DFT results

| Crystal | Space group | Method | Remark | Mixing enthalpy with respect to F222 In₂AlAsSb₂ and F222 In₂GaAsSb₂ [meV atom⁻¹] |
|---|---|---|---|---|
| orthorhombic In₄AlGaAs₂Sb₄ | C222 | PET-OMAD-S (machine-learned potential) | doubtful: the cell and its end members may not have kept one structure | -0.618 |